Computed values

| Formula | Space group | System | Functional | Remark | Direction-averaged optical dielectric constant | Isotropically averaged refractive index n(λ → ∞) |
|---|---|---|---|---|---|---|
| AlAsGaIn$_2$P$_3$ | #8 | +1% biaxial strain in the (010) plane | DFT (PBEsol) | doubtful | 11.10 | 3.332 |